Calculated properties

According to r2SCAN on HSE06 geometries, a pair made of substitutional F on the O site and substitutional N on the O site in monoclinic ZrO2 (charge -1, spin 1/2, on the O site with 4 Zr at a mean 2.21 Å and the O site with 3 Zr at a mean 2.09 Å, about C1 symmetry, nucleus: Zr with 6 O at 2.10 to 2.30 Å and 1 F at 2.18 Å, with the most spin) has a Voronoi atomic spin population ρ of 0.283 electrons.
At the PBEsol on HSE06 geometries level, Al on Hf's site next to Al on Hf's site in HfO2 in Pca21 (charge -1, spin 1/2, about C1 symmetry, nucleus: Hf with 7 O at 2.05 to 2.33 Å, 3.48 Å from the atom with the most spin) (remark: this charge is never the stable one; the electron may be partly the host's own) shows a Voronoi atomic spin population ρ of 0.000 electrons.
At the HSE06 level, substitutional S on the C site in 4H-SiC in No. 186 (4H polytype, charge +1, spin 1/2, on the hexagonal site of C, about Cs symmetry, nucleus: Si with 3 C at 1.84 Å and 1 S at 2.31 Å, with the most spin) shows a Voronoi atomic spin population ρ of 0.236 electrons, a s-orbital spin population in the atom's PAW sphere of 0.008 electrons, a p-projected spin magnetization within the atom's PAW sphere of 0.088 electrons and a d contribution to the site's PAW-sphere spin magnetisation of 0.016 electrons.
At the PBEsol on HSE06 geometries level, a pair made of substitutional Y on the Zr site and H at an interstitial site in ordered Hf0.5Zr0.5O2 in No. 7 (polar orthorhombic phase, Hf and Zr in alternate (001) planes, charge -1, spin 1/2, about C1 symmetry, nucleus: Zr with 7 O at 2.04 to 2.31 Å, 3.55 Å from the atom with the most spin) (remark: this charge is never the stable one) shows a Voronoi atomic spin population ρ of 0.011 electrons.
At the r2SCAN on HSE06 geometries level, Cr on La's site in hexagonal La2O3 in P-3m1 (charge 0, spin 3/2, about Cs symmetry, nucleus: La with 7 O at 2.36 to 2.80 Å, 3.97 Å from the atom with the most spin, mean of 2 alike) shows a Voronoi atomic spin population ρ of 0.007 electrons.
According to HSE06, a pair made of Bi at a substitutional site and C at a substitutional site in Ge (at the measured lattice, charge 0, spin 1/2, about C3v symmetry, nucleus: Bi with 1 C at 2.56 Å and 3 Ge at 2.71 to 2.72 Å, part of the defect, 2.56 Å from the atom with the most spin) has a Voronoi atomic spin population ρ of 0.058 electrons, a s-orbital spin population in the atom's PAW sphere of 0.064 electrons, a p-projected spin magnetization within the atom's PAW sphere of -0.024 electrons and a d contribution to the site's PAW-sphere spin magnetisation of 0.007 electrons.
According to PBEsol on HSE06 geometries, substitutional Hf on the Ga site in GaP (charge 0, spin 1/2, about D2 symmetry, nucleus: Ga with 4 P at 2.35 to 2.37 Å, 3.92 Å from the atom with the most spin, mean of 4 alike) has a Voronoi atomic spin population ρ of 0.022 electrons.
According to PBEsol on HSE06 geometries, a pair made of Bi at a substitutional site and S at a substitutional site in Si (charge 0, spin 1/2, about Cs symmetry, nucleus: Si with 4 Si at 2.36 to 2.37 Å, 5.85 Å from the atom with the most spin, mean of 2 alike) (remark: probably depends on the cell's size) has a Voronoi atomic spin population ρ of 0.008 electrons.
According to HSE06, substitutional Se on the O site in sapphire (Al2O3) (charge +1, spin 1/2, about C2 symmetry, nucleus: Se with 4 Al at 2.18 to 2.33 Å, part of the defect and with the most spin) (remark: this charge is never the stable one) has a Voronoi atomic spin population ρ of 0.608 electrons, a s-orbital spin population in the atom's PAW sphere of 0.010 electrons, a p-projected spin magnetization within the atom's PAW sphere of 0.460 electrons and a d contribution to the site's PAW-sphere spin magnetisation of 0.002 electrons.
At the DD-PBE0 on HSE06 geometries level, a pair made of a Ga antisite on the As site and substitutional S on the As site in GaAs (charge 0, spin 1/2, about C1 symmetry, nucleus: Ga with 3 As at 2.44 to 2.48 Å and 1 Ga at 2.52 Å, 2.52 Å from the atom with the most spin) (remark: sensitive to the k-mesh) shows a Voronoi atomic spin population ρ of 0.179 electrons.
At the PBEsol on HSE06 geometries level, a pair made of substitutional Hf on the Ga site and substitutional Zn on the Ga site in monoclinic Ga2O3 (charge +1, spin 1/2, on the Ga site with 4 O at a mean 1.84 Å and the Ga site with 6 O at a mean 2.00 Å, about C1 symmetry, nucleus: Ga with 6 O at 1.92 to 2.06 Å, 2.02 Å from the atom with the most spin) shows a Voronoi atomic spin population ρ of -0.004 electrons.
At the r2SCAN on HSE06 geometries level, a pair made of substitutional Ga on the Al site and substitutional Li on the Al site in AlN (charge 0, spin 1, about Cs symmetry, nucleus: Al with 4 N at 1.86 to 1.89 Å, 1.89 Å from the atom with the most spin, mean of 2 alike) shows a Voronoi atomic spin population ρ of -0.003 electrons.
At the HSE06 level, a pair made of substitutional Ca on the Y site and substitutional Zr on the Y site in bixbyite Y2O3 (charge +1, spin 1/2, on the Y site with 6 O at a mean 2.28 Å and the Y site with 6 O at a mean 2.28 Å, about C1 symmetry, nucleus: Y with 6 O at 2.17 to 2.54 Å, 2.54 Å from the atom with the most spin) shows a Voronoi atomic spin population ρ of -0.002 electrons, a s-orbital spin population in the atom's PAW sphere of -0.002 electrons, a p-projected spin magnetization within the atom's PAW sphere of 0.004 electrons, a d contribution to the site's PAW-sphere spin magnetisation of -0.005 electrons and a f-projected spin magnetization within the atom's PAW sphere of 0.004 electrons.
According to PBEsol on HSE06 geometries, Sn on Hf's site in HfSiO4 in I41/amd (charge +1, spin 1/2, about C1 symmetry, nucleus: Hf with 8 O at 2.05 to 2.28 Å, 2.12 Å from the atom with the most spin) has a Voronoi atomic spin population ρ of -0.008 electrons.